DFT results

Compound & Symmetry & System & Method & Remark & Result \\
\hline
Ca$_{2}$Cu$_{4}$GeSi & P$\bar{3}$m1, #164 & - & HSE06 & - & theoretical band gap 0.00 eV \\
AsHf$_{4}$Ni$_{2}$P & P$\bar{1}$, #2 & - & optB88-vdW & doubtful: it includes the strain energy of another functional's geometry & E$_{form}$ -0.86 eV atom⁻¹ \\
PH4I & P4/nmm & Mo substituting for P, 1 in 8 & r²SCAN+D3(BJ) & doubtful: the result may have an error that comes from the set-up or the analysis & maximum atom-resolved spin moment 0.491 μ_B \\
Hf$_{3}$S$_{2}$Se$_{6}$V & Cm, #8 & 2D sheet, 2 ML & LDA & - & work function Φ 5.82 eV \\
Cd$_{2}$HgMg$_{3}$Te$_{6}$ & Cm, #8 & - & PBEsol & - & volume per atom 33.9 Å^3/atom \\
RhSi$_{2}$Ti$_{2}$ & P4/mbm, #127 & - & LDA & - & N(E) within ~0.2 eV of E$_{F}$ 0.587 states/eV per atom \\
CaNi$_{2}$P$_{4}$ & Fddd, #70 & (100) facet, film 5.1 angstroms in thickness & HSE06 & doubtful: it includes the strain energy of another functional's geometry & E$_{surf}$ 0.83 J m-2 \\
Ag$_{3}$CuIn$_{3}$ & P6$_{3}$/mmc, #194 & (0001) facet, film 11.2 angstroms in thickness & r2SCAN & - & E$_{surf}$ 0.77 J m-2 \\